Calculated properties

With MACE-MPA-0+D3(BJ) (machine-learned potential), we obtain for half-Heusler LuNiBi (F-43m) (ε_biax = -1.5% in the (001) plane) a strain energy per atom of 6.258 meV per atom and an avg. in-plane stress (+ = tension) of -3.266 GPa.
With PBE+D3(BJ), we obtain for SiO2 (silicon(IV) oxide) (P6_222) (remark: doubtful: it includes the strain energy of another functional's geometry) an enthalpy of formation of -2.82 eV per atom. Experiment gives SiO2 (α) a formation enthalpy of -910.7 kJ/mol (single crystal, 298.15 K, calorimetry).
Calculations on RhSi (rhodium monosilicide) (P2_1/c) (uniaxial [001] strain of -3.6%) with DFT (PBEsol) (remark: doubtful: the average over energy may be far from the value at the Fermi level itself, and can even change the other way) yield a DOS within ~0.2 eV of E_F of 0.080 states/eV per atom.
With DFT (PBEsol), we obtain for CdHgSSe (P3m1) (remark: without LO-TO splitting) an ω_max(Γ) of 256 cm-1.
Calculations on Fe4PtNi2 (R-3m) with AM05 (remark: doubtful: it includes the strain energy of another functional's geometry) yield an enthalpy of formation of 0.07 eV per atom.
Calculations on ordered Sn0.5Si1.5GeC (Cm) with DFT (PBEsol) (remark: doubtful: it includes the strain energy of another functional's geometry) yield an enthalpy of formation of 0.19 eV per atom.
With DFT (PBEsol), we obtain for 14H-SiC (P3m1) (+0.8% biaxial strain in the (0001) plane) a conduction-band effective mass of 0.45 m0. In the lab, unstrained SiC (α, P63mc) shows an electron mass of 0.6 m_e (averaged effective mass).
Calculations on PtPdGeSi (P2_1/m) (ε_biax = +0.5% in the (100) plane) with optB88-vdW yield a DOS within ~0.2 eV of E_F of 0.300 states/eV per atom, a strain energy per atom of 0.516 meV per atom and an avg. in-plane stress (+ = tension) of 0.825 GPa.